Calculated properties

We ran ωB97M-V/SMD//B3LYP-D4 with no outer waters on Co(CH3S)(H2O)5⁺ (aq) (octahedral, quartet, ligand bound by 1 thiol S; ligand, in any protonation state: methanethiolate) and found that its Wiberg bond order from Co to the ligand's thiol S is 0.48, its lowest Co–O(H2O) WBI is 0.12 and its max Wiberg BO for Co–aqua bonds is 0.14.